Calculated properties

At the DFT-r2SCAN level, K2Zn2Si8O19 (space group C2) shows a second-order elastic constant C44 of 33.2 GPa, a second-order elastic constant C55 of 38.7 GPa, a second-order elastic constant C66 of 41.5 GPa, a second-order elastic constant C15 of -12.4 GPa, a second-order elastic constant C25 of 3.2 GPa and a second-order elastic constant C35 of -15.4 GPa.
At the DFT-r2SCAN level, ZrNbO4F (space group P2221) shows a second-order elastic constant C44 of 84.2 GPa, a second-order elastic constant C55 of 38.8 GPa and a second-order elastic constant C66 of 40.2 GPa.
At the r2SCAN+U and HSE06 level, SrLa2Fe2O7 (space group I4mm) shows a second-order elastic constant C11 of 278 GPa, a second-order elastic constant C12 of 96.8 GPa, a second-order elastic constant C13 of 112 GPa, a second-order elastic constant C33 of 266 GPa, a second-order elastic constant C44 of 82.3 GPa and a second-order elastic constant C66 of 83.7 GPa.
At the r2SCAN+rVV10 and r2SCAN level, CuAlSnSe4 (space group I-4) shows a second-order elastic constant C11 of 60.7 GPa, a second-order elastic constant C12 of 30.8 GPa, a second-order elastic constant C13 of 33.8 GPa, a second-order elastic constant C33 of 65.3 GPa, a second-order elastic constant C44 of 32.5 GPa and a second-order elastic constant C66 of 34.1 GPa.
According to DFT-r2SCAN, TlZnPO4 (space group P21) has a second-order elastic constant C11 of 67.9 GPa, a second-order elastic constant C12 of 35.6 GPa, a second-order elastic constant C13 of 39.4 GPa, a second-order elastic constant C22 of 93.9 GPa, a second-order elastic constant C23 of 35.3 GPa and a second-order elastic constant C33 of 51.9 GPa.
According to DFT-r2SCAN, La3Si2O7Cl3 (space group P21) has a second-order elastic constant C11 of 145 GPa, a second-order elastic constant C12 of 56.3 GPa, a second-order elastic constant C13 of 59.6 GPa, a second-order elastic constant C22 of 133 GPa, a second-order elastic constant C23 of 53.0 GPa and a second-order elastic constant C33 of 155 GPa.
According to DFT-r2SCAN, BiZn2SbO6 (space group R3) has a second-order elastic constant C15 of 18.5 GPa.
At the r2SCAN+rVV10 and r2SCAN level, Ca4GeSe5 (space group I4) shows a second-order elastic constant C16 of -13.6 GPa.
At the r2SCAN+rVV10 and r2SCAN level, ordered Hg0.5Zn0.5Te (space group Cm) shows a second-order elastic constant C44 of 22.9 GPa, a second-order elastic constant C55 of 19.1 GPa, a second-order elastic constant C66 of 13.6 GPa, a second-order elastic constant C15 of 2.2 GPa, a second-order elastic constant C25 of 5.4 GPa and a second-order elastic constant C35 of -8.0 GPa.
At the r2SCAN+U and HSE06 level, h-MnInO3 (space group P63cm) shows a second-order elastic constant C11 of 245 GPa, a second-order elastic constant C12 of 157 GPa, a second-order elastic constant C13 of 136 GPa, a second-order elastic constant C33 of 322 GPa and a second-order elastic constant C44 of 99.0 GPa.
According to DFT-r2SCAN, Ba2MoO3F4 (space group Cc) has a second-order elastic constant C46 of 2.7 GPa.
At the r2SCAN and HSE06 level, CuSeO3·2H2O (space group P212121) shows a second-order elastic constant C11 of 65.1 GPa, a second-order elastic constant C12 of 47.5 GPa, a second-order elastic constant C13 of 41.8 GPa, a second-order elastic constant C22 of 81.7 GPa, a second-order elastic constant C23 of 35.3 GPa and a second-order elastic constant C33 of 53.2 GPa.